At the HSE level, Cd4MgHgSe4Te2 (Pmm2) (at 3 GPa) shows a mean atomic volume of 29.0 Å³/atom.
According to r²SCAN, Mg₄RhPd₂Ag (R-3m, #166) (biaxially strained by +3% in the (0001) plane) has a mean atomic volume of 16.6 Å³/atom.
At the GGA-PBEsol level, Cs₂KTiF₆ (Fm-3m, #225) (-2.25% (111) biaxial strain, out-of-plane dimension fixed) shows a magnetization M of 0.10 μ_B/atom.
At the r²SCANh level, Zn₂Sc₂S₂Se₃ (P-3m1, #164) (at the lattice parameters of Zn₂Al₂S₂Se₃) shows a theoretical energy gap of 1.15 eV.
At the PBEsol+DMFT level, Ba₄MnCuSi₆ (Fmm2, #42) (remark: not the ground state) shows a largest long-lived d-shell local moment in the paramagnetic state of 3.461 Bohr magnetons and a largest instantaneous d-shell moment m_inst of 3.586 Bohr magnetons.
At the GGA-PBEsol level, Rh₅Al₃ (Cmmm, #65) (biaxially strained by -0.5% in the (001) plane) shows a mean atomic volume of 13.3 Å³/atom.
According to r²SCAN, Ag2SnTe3 (Cmc21) (remark: doubtful: the gap is so narrow that the bands may be inverted) has a conduction-band effective mass of 0.05 m0.
According to HSE12, Rh5PtNi4 (P3m1) (-3.6% uniaxial strain along [0001]) (remark: doubtful: the cells may be in different spin or electronic states, so their differences needn't come from the stated change) has a magnetization M of 0.91 μ_B/atom.
According to GGA-PBEsol, CuCd2GaTe4 (I-42m) has a mean atomic volume of 30.2 Å³/atom.
At the HSE level, Sr₂NiH₄ (I4/mmm, #139) shows a theoretical energy gap of 0.58 eV.
At the GGA-PBEsol level, MgSn2Se3 (C2/m) (C2/m order) (remark: doubtful: the gap is so narrow that the bands may be inverted) shows a directionally averaged hole effective mass (harmonic mean) of 0.209 m0.
At the r²SCAN level, CoCu (Amm2, #38) shows a magnetization M of 0.88 μ_B/atom.
According to mBEEF, an atomically thin sheet of Nb₂S₃Te has a theoretical energy gap of 0.00 eV.
At the GGA-PBEsol level, CrAu₃ (Pm-3m, #221) shows a lowest optical-branch frequency at the BZ center (negative for an imaginary mode) of 87.14 cm⁻¹.
At the optPBE-vdW level, magnesium indium selenide (MgIn₂Se₄) (I-4, #82) shows a bulk modulus B of 28 GPa.
At the r²SCAN level, WMoP₂As₂ (Cm, #8) shows a mean atomic volume of 15.9 Å³/atom.